DFT results

Compound	Symmetry	System	Theory	Result
BaNb₂O₆ (barium metaniobate)	C2/m	-	r2SCAN	a 9.912 Å; unit-cell parameter b 3.909 Å; cell length c 7.852 Å
Y2AuSi2	-	(100) film, about 10 Å thick (on the ordered crystal's own axes)	PBEsol	a 4.276 Å; unit-cell parameter b 6.782 Å; mean nearest-neighbor separation 2.656 Å; thickness d from the bottommost to the topmost atom 8.946 Å
Ti2Ta2Nb2C3	C2/m	-	PBEsol	a 10.70 Å; unit-cell parameter b 3.119 Å; cell length c 7.562 Å; crystal density 9.348 g/cm3; mean nearest-neighbor separation 2.125 Å; β angle of the conventional unit cell 107.0 °
TiNbWN₃	P-6	-	r2SCAN	a 5.000 Å; cell length c 2.816 Å